Simulation summary

Q: What does SevenNet-l3i5 (machine-learned potential) give for CaIrAs (calcium iridium arsenide) [P-6m2, #187]?
A: The c44 is 22.28 GPa, the Poisson's ratio (Voigt–Reuss–Hill average) is 0.382, the longitudinal wave velocity of the polycrystalline aggregate is 3.502 km/s, the S-wave velocity of the polycrystalline material is 1.531 km/s and the Debye temperature Θ_D from the average sound velocity is 185.5 K.

Task: estimate the MACE-MPA-0 (machine-learned potential) result for SrNi2Si2 [I4/mmm].
Answer: c44 56.64 GPa, Poisson's ratio (Voigt–Reuss–Hill average) 0.209, longitudinal wave velocity of the polycrystalline aggregate 4.973 km/s, S-wave velocity of the polycrystalline material 3.016 km/s and Debye temperature Θ_D from the average sound velocity 386.4 K

Q: What does PET-OMat-S+D3(BJ) (machine-learned potential) give for MgBe7S5Se3 [P3m1, #156]?
A: The c44 is 27.99 GPa, the Poisson's ratio (Voigt–Reuss–Hill average) is 0.280, the longitudinal wave velocity of the polycrystalline aggregate is 6.738 km/s, the S-wave velocity of the polycrystalline material is 3.724 km/s and the Debye temperature Θ_D from the average sound velocity is 491.0 K.

Task: estimate the PET-OMAD-S (machine-learned potential) result for Hg4SeTe3 [R3m, #160].
Answer: c44 9.91 GPa, Poisson's ratio (Voigt–Reuss–Hill average) 0.376, longitudinal wave velocity of the polycrystalline aggregate 2.705 km/s, S-wave velocity of the polycrystalline material 1.206 km/s and Debye temperature Θ_D from the average sound velocity 126.0 K